Ca2Pd3AgSb4 (P-4m2), neutral Ca-on-Pd antisite defect (5-fold site), 30-atom simulation cell
functional: DFT (PBEsol)
density of states within about 0.4 eV of the Fermi level: 0.410 states/eV per atom

Mg2SnGe2O8 (C2/m)
functional: HSE12s
hole mass (harmonic mean over directions): 2.748 m_e